Computed values

Crystal, Method, Remark, Cahill-Pohl minimum thermal conductivity at 300 K [W m⁻¹ K⁻¹], Cahill-Pohl lower limit to the thermal conductivity at high T [W m⁻¹ K⁻¹], Longitudinal sound velocity v_l [km/s], Transverse sound velocity v_t [km/s]
amorphous Zr59Y35Ti6 oxide, r2SCAN+rVV10, a learned potential made the glass, 1.0, 1.2, 5.84, 3.09
glassy 40.3ZnO·19.5Ga2O3·14.8In2O3·25.5ZrO2, r2SCAN+rVV10, a learned potential made the glass, 0.95, 1.1, 5.22, 2.63
glassy 38.5Ta2O5·46.2TiO2·15.4Bi2O3, r2SCAN+rVV10, a learned potential made the glass, 0.79, 0.85, 4.11, 2.24
amorphous Ti57Te43 oxide, r2SCAN+rVV10, a learned potential made the glass, 0.84, 0.92, 4.35, 2.48
glassy Ag21Sb7S72, r2SCAN+rVV10, a learned potential made the glass; its conductivities tend to be high, 0.41, 0.42, 3.03, 1.52
glassy 36.2Al2O3·29SiO2·26.1HfO2·8.7La2O3, r2SCAN+rVV10, a learned potential made the glass, 1.1, 1.3, 5.75, 3.11
amorphous Sn62In21Ga17 oxide, r2SCAN+rVV10, a learned potential made the glass, 1.0, 1.1, 5.43, 2.82
amorphous Zn71Sn29 oxide, r2SCAN+rVV10, a learned potential made the glass, 0.97, 1.1, 5.24, 2.58